At the PBE0-D3(BJ)/SMD//B3LYP-D4 level, the aqueous cleavage of the Si-O bond of SiF2-O in the ring SiF2O(SiH2O)2 (a cluster model of strained SiO2) by water (helped by H3PO4) (3 further explicit waters, etchant at 1 mol/L, associative path) (remark: this method missed its lab check; the change with temperature is unreliable) shows a base-10 logarithm of the per-bond Eyring rate in s⁻¹ at 80 °C and an etchant concentration of 1 mol L⁻¹ of 3.3 and a base-10 logarithm of the per-bond Eyring rate in s⁻¹ at 160 °C and an etchant concentration of 1 mol L⁻¹ of 3.1.
According to HSE06, Pca2₁ ZrO2 with 6.25% Cr on cation sites, compensated by vacancies on 1.56% of O sites (fully relaxed (zero stress), one Zr30Cr2O63 SQS realization, single ferroelectric domain, Voigt axes 1 ∥ long lattice vector and 3 ∥ P counted from fluorite) (remark: not checked against measurements) has an elastic modulus C11 of 314 GPa, an elastic modulus C22 of 388 GPa, an elastic modulus C33 of 372 GPa, an elastic modulus C23 of 126 GPa, an elastic modulus C13 of 89 GPa and an elastic modulus C12 of 126 GPa.
According to HSE06, a vacancy of C in 3C-SiC (space group F-43m) (3C polytype, charge +1, spin 1/2, about Cs symmetry, nucleus: C with 4 Si at 1.86 to 1.89 Å, 1.86 Å from the atom with the most spin, mean of 4 alike) has a ¹³C hyperfine A-tensor eigenvalue closest to zero of 13.5 MHz, a ¹³C hyperfine tensor eigenvalue with the second-largest absolute value of 13.7 MHz, a ¹³C hyperfine principal value A_zz (largest in magnitude) of 22.9 MHz and a core polarisation term of the ¹³C isotropic HFCC of -2.77 MHz.
At the r2SCAN+rVV10//PBE0-D3(BJ) level, the gas-phase reaction Ir(MeCp)(cod) → Ir(cyclo[CH2CH2CHCHCH2CHCHCH])(MeCp) + H (cod: 1,5-cyclooctadiene) (remark: not checked against measurements) shows a 298 K enthalpy of reaction of 359.6 kJ mol⁻¹.
According to PBE0-D3(BJ)/SMD//B3LYP-D4, rupture of the silicon–oxygen bond of the low-k organosilicate model compound Si(CH3)(OH)2-OSi(OH)3 by the HF2⁻ anion in an aqueous medium (3 additional explicit water molecules, 1 M etchant, associative mechanism) (remark: this method missed its lab check; in ωB97M-V/SMD it lies below a neighboring minimum, so is no barrier from that side) has a G(TS2) − G(separated reactants) for H transfer at 25 °C of 45.6 kJ mol⁻¹.
According to rev-vdW-DF2, C2H2* → 2 CH* on the Si-terminated IrSi(011) surface (b < a < c) (remark: this method missed its lab check; a much lower path may exist) has an activation barrier relative to the adsorbed reactant of 2.22 eV and a transition-state level on the energy profile, with the gas-phase reactant as zero of -0.03 eV.
At the ωB97M-V//PBE0-D3(BJ) level, the gas-phase reaction CaBr2 → CaBr + Br (remark: not checked against measurements) shows a BDE_298 of 425.7 kJ mol⁻¹, a reaction free energy at 298 K and 1 bar of 390 kJ mol⁻¹, a reaction free energy at 500 K and 1 bar of 363 kJ mol⁻¹ and a reaction free energy at 700 K and 1 bar of 336 kJ mol⁻¹.
According to ωB97M-V//r2SCAN+rVV10, SiCl4 adsorbed on a bare amorphous InGaZnO4 slab (coverage 0.86 per nm², reacted: split into SiCl3 (on O and Zn) and Cl (on Ga), 1 Si-Cl bond opened) (remark: not checked against measurements; one small patch, and a learned potential made the glass; other products may be lower) has an energy change on reactive adsorption of the gas-phase molecule (negative if exothermic) of -3.19 eV.
According to r2SCAN+rVV10, polar orthorhombic (Pca21) Hf0.5Zr0.5O2 with Mn on 6.25% of the cation sites and compensating vacancies on 3.12% of the O sites (stress-free, one quasi-random Hf15Zr15Mn2O62 cell) (remark: not checked against measurements) has a mean electronic dielectric constant of 4.86.
At the r2SCAN+rVV10 level, a slab model of the antipolar orthorhombic Pbca HfO2 (100) surface (free-standing, 6 cation layers) (indexed with a = 10.0 Å, b = 5.2 Å, c = 5.0 Å, 1 × (O → 2 Cl) per 26 Å² surface cell on each side) (remark: not checked against measurements) shows an average net cation charge from Bader analysis in cation layer 1 from the surface, mean of both surfaces of 2.56 e, an average net cation charge from Bader analysis in cation layer 2 from the surface, mean of both surfaces of 2.66 e and an average net cation charge from Bader analysis in cation layer 3 from the surface, mean of both surfaces of 2.66 e.
At the HSE06 on r2SCAN geometries level, an In atom (neighbours O at 2.06, 2.16, 2.16, 2.20 and 2.21 Å; nearest metal Zn at 2.99 Å; 4.58 Å from the defect) at an O vacancy (charge +1; the missing O was bonded to 2 In and 2 Zn; nearest metals Zn at 2.0 Å, In at 2.0 Å, In at 2.4 Å, Zn at 2.8 Å and In at 3.4 Å) in a-InGaZnO (In:Ga:Zn = 2:1:3) (remark: a learned potential made the glass; it may ionize in a larger cell; this form is never the stable one in HSE06) shows a spin-up minus spin-down s-electron count in the atomic PAW sphere of 0.002 electrons, a spin-up minus spin-down p occupancy of the atom's PAW sphere of 0.000 electrons and an on-site d spin population (PAW sphere) of 0.000 electrons.
At the PBEsol level, zb-Al0.83Sc0.17N:Lu with Lu on 2.08% of cation sites (relaxed lattice parameters and positions (zero stress), one Al39Sc8LuN48 SQS, no configurational averaging) (remark: the same calculation in HSE06 missed its lab check) shows a calculated VBM–CBM gap (counting any defect levels) of 2.86 eV.
According to ωB97M-V/C-PCM//B3LYP-D4, Ge-H bond oxidation by aqueous HO2⁻ (SiGe cluster model Ge(SiH3)F2-H) (1 M etchant, +3 explicit H2O, multi-step oxidation) (remark: this method missed its lab check) has a reactant-complex free energy at 25 °C, referenced to the free reactants of 1.2 kJ mol⁻¹, a free energy of the adduct intermediate relative to the isolated reactants at 25 °C of -43.7 kJ mol⁻¹ and a relative free energy of the product complex (PC) at 25 °C, with the sum of the isolated reactants set to zero of -442.1 kJ mol⁻¹.
According to PBEsol ΔSCF on r2SCAN+rVV10 geometries, a surface Co atom (bonded to 7 Si, and to S of the adsorbate; 0.7 Å below the adsorbate-free surface's top heavy atom) beside reacted SOCl2 (split into OS (on Co and Si) and 2 × Cl (on Co and Si)) on adsorbate-free (111) surface of CoSi2 with Si/Co/Si as its top three atomic layers (surface coverage 0.91 nm⁻²) (remark: its lab check passed, but had no case like this; its calibration, in a metal, may not carry over; other products may be lower) has a BE(Co 2p3/2) relative to the Fermi edge with single-line experimental calibration of 778.60 eV.
According to PBEsol, Pd diffusion along the Σ7 (321)[-111] symmetric tilt grain boundary in fcc Au (remark: the same calculation in r2SCAN missed its lab check) has a sum of migration energy along [-111] and any defect formation energy of 1.06 eV.
According to r2SCAN, tetragonal (P42/nmc) Hf0.5Zr0.5O2 with Y on 6.25% of the cation sites and compensating vacancies on 1.56% of the O sites (clamped to the polar phase's (111) plane at -1% biaxial strain, in its own lowest orientation, one quasi-random Hf15Zr15Y2O63 cell) (remark: the same calculation in r2SCAN+rVV10 missed its lab check) has a relative energy with respect to the ferroelectric Pca2_1 film of 18.9 meV per formula unit.
At the r2SCAN level, N_O in amorphous In-Zn oxide (In:Zn = 1:1) (Fermi level at the conduction band edge, reference states ½N2 and ½O2, oxygen site with original nearest neighbors Zn (1.96 Å) and In (2.02, 2.14 Å)) (remark: a learned potential made the glass; not checked against measurements, and a related check on crystals missed; one site in one model) shows a charged-state formation energy (q = +1) of 4.97 eV and a charged-state formation energy (q = -1) of 4.61 eV.
According to LAK on r2SCAN geometries, an O atom (bonded to 2 In and 1 Zn; 2.76 Å from the defect) at an O vacancy (charge 0; the missing O was bonded to 2 In and 1 Zn; nearest metals In at 1.7 Å, In at 1.9 Å, Zn at 2.1 Å, In at 3.4 Å and In at 3.5 Å) in amorphous In-Ga-Zn oxide (In:Ga:Zn = 10:1:1) (remark: such values missed their lab check; a learned potential made the glass; it may ionize in a larger cell) has a NQCC C_Q for ¹⁷O of 4.39 MHz.
At the ωB97M-V//r2SCAN+rVV10 level, Ti(OiPr)4 adsorbed on bare anatase TiO2(101) (coverage 0.52 per nm², intact) (remark: not checked against measurements; at best metastable, as a reacted form is lower in r2SCAN+rVV10) shows an E_ad (negative values indicate attraction to the surface) of -2.74 eV.
According to r2SCAN+rVV10, Zr(NEtMe)4 adsorbed on hydroxylated monoclinic ZrO2(-111), with 4.5 bridging OH per nm² (coverage 0.75 per nm², intact) (remark: a bond of the surface opens) has a slab deformation energy of 1.33 eV, a ΔE_def of the adsorbate of 3.37 eV, an adsorbate-surface interaction energy E_int at the adsorbed geometry of -6.94 eV and a nonlocal dispersion component of E_ads of -1.26 eV.
At the DD-PBE0 on r2SCAN+rVV10 geometries level, rutile TiO2 with 1 Hf for Ti in 8 formula units ((110) film clamped to the lattice of SnO2, space group Cm) (remark: not checked against measurements; functionals give different space groups; for one orientation of the dopants) shows a calculated VBM–CBM gap of 3.61 eV.
According to r2SCAN+rVV10 on rescaled r2SCAN geometries, the bound C–vacancy pair, with the vacancy on the Al site, in Ni3Al (space group #221) (6 Ni around C, vacancy creation plus C insertion, diamond and elemental Al reservoirs) (remark: not checked against measurements; run without spin, though r2SCAN would give the crystal moments) has an energy of solution ΔE_sol (ZPE not included) of 3.40 eV.
According to transition-state theory on rev-vdW-DF2//r2SCAN+rVV10 (no better than guessing on published processes), the initial uptake of HfCl4 after the inhibitor butylphosphonic acid (100 Pa; a full layer wherever it stays) on bare Cu(111) vs. methylated amorphous SiO2 standing in for SiOCH, σ(Si-CH3) = 2.8 nm⁻², σ(OH) = 1.4 nm⁻² (partial pressure of the precursor: 10 Pa) (remark: this method missed its lab check on sticking probabilities; first steps on ideal surfaces, not a film's selectivity; one patch of a glass that a learned potential made; the limits are for a further step that takes 1 s or no time; the slab may have a lower form; this approach missed its lab check on selectivity; uptake on Cu(111) is rough) has a lower bound on the base-10 logarithm of the uptake rate on Cu(111) relative to SiOCH at 150 °C of -19.6, a lower bound on the base-10 logarithm of the uptake rate on Cu(111) relative to SiOCH at 250 °C of -19.1, a lower bound on the base-10 logarithm of the uptake rate on Cu(111) relative to SiOCH at 350 °C of -18.7, an upper end of the range of log10(rate on Cu(111) / rate on SiOCH) for uptake at 150 °C of -13.1, an upper end of the range of log10(rate on Cu(111) / rate on SiOCH) for uptake at 250 °C of -11.3 and an upper end of the range of log10(rate on Cu(111) / rate on SiOCH) for uptake at 350 °C of -10.0.
At the PBE0-D3(BJ)//ωB97X-D3(BJ) level, gaseous InO2 (name: indium dioxide) (remark: not checked against measurements; a ground state's spin is unsure) shows an adiabatic IE of 9.46 eV.
According to r2SCAN, interstitial H in a stack of amorphous Al2O3 between W(110) electrodes with 6.2 more O per nm² (1.2 Å from the electrode's outer plane at interface 1, 8.8×10¹³ per cm²) (remark: one site in one model) has a change in the electrode's Bader electron count caused by the defect of -0.42, a nearest-neighbour distance of the H atom (H–W) of 1.86 Å and a hydrogen Bader charge of -0.46 e.
According to B3LYP-D4/C-PCM, H3O⁺-mediated In–N bond hydrolysis in InCl2(H2O)–NH2 (InN cluster model) in aqueous solution (hydrolysis reaction, 3 additional explicit waters, etchant concentration 1 mol/L) (remark: this method missed its lab check; the metal has fewer neighbors than in many solids, so may react far more easily than its film; the metal may hold too few waters; ωB97M-V's barriers on metals are below measured ones) has a ΔG at 25 °C from the lower to the upper of the two points defining the ωB97M-V barrier of 63.5 kJ mol⁻¹.
At the RPBE on rescaled rev-vdW-DF2 geometries level, TiAl(110) (γ phase, Al termination) with Ge on one top-plane Al site (indexing convention: 4 atoms per unit cell) (remark: the same calculation in rev-vdW-DF2 missed its lab check on pure metals) shows a ΔE_sub (Ge from Ge(s), Al to Al(s)) of -0.57 eV and a segregation energy E_seg with respect to the same type of site at a depth of 5.5 Å (negative if this site is favoured) of -0.42 eV.
At the r2SCAN level, AlN (space group #186) (wurtzite, [2-1-10] tension under constant 2 GPa hydrostatic tensile stress, other stress components relaxed, stress and strain relative to the hydrostatic state) shows an ε_trans (⊥ load, ⊥ [0001]) at ε_axial = +15% of -5.0 %, an ε_trans (⊥ load, ⊥ [0001]) at ε_axial = +17.5% of -6.0 %, an ε_trans (⊥ load, ⊥ [0001]) at ε_axial = +18.2% of -6.3 % and an ε_trans (⊥ load, ⊥ [0001]) at ε_axial = +18.8% of -6.4 %.
At the rev-vdW-DF2 level, Al(N(CH3)2)2(ads) on NiAl(110) terminated by a mixed Al/Ni layer (remark: this method missed its lab check) shows a ΔE_form (ref. Al(s), CH4(g), NH3(g), H2(g)) of 1.30 eV.
At the r2SCAN+rVV10 level, the etch step (*Si)SiF3 → *SiF + SiF2(g) (SiF2 leaving; once the site has reacted with 2 F2) on (110) surface of silicon with every outermost atom terminated by a single fluorine atom (1.25 nm² slab model) (remark: not checked against measurements; may include the relief of strain in an etched pit) shows a reaction energy (to the adsorbed products, before desorption) of 1.04 eV.
At the RPBE on r2SCAN+rVV10 geometries level, one In atom on suspended single-layer 1T-PtSe2 with a closest-spaced pair of V_Se, one per face (remark: not checked against measurements; may not be converged; leaving the opening costs more) shows a barrier to cross the sheet from its most stable binding site of 0.91 eV.
According to HSE06, a missing Si atom close to the Si3N4/Si(001) heterointerface (3.8 Å into the Si from interface 2, Si coordination 4) (remark: one site in one model; one charge is only metastable; includes a wider rearrangement of the stack; this method missed its lab check) has an E_t − E_v (-1/-2), Si of 1.27 eV, a depth of the (-1/-2) transition level below the Si conduction band edge of -0.14 eV, a (-1/-2) charge transition level above the VBM of amorphous Si3N4 of 2.67 eV and a trap depth below the conduction band of amorphous Si3N4, -1/-2 transition of 1.77 eV.